RPBE//r²SCAN+rVV10 predicts that the reaction Hf(OCH3)3* + F* + Si(CH3)3(OCH3)(g) → Hf(OCH3)4* + SiF(CH3)3(g) at a top Hf atom (originally bonded to 5 F and 1 O) on amorphous HfO2 (6.7 F nm⁻²) (1.19 nm² cell) (remark: not checked against measurements; one patch of a glass that a learned potential made; the surface is metastable, as it has a lower form) has a ΔE_uptake of the ligand of 0.00 eV.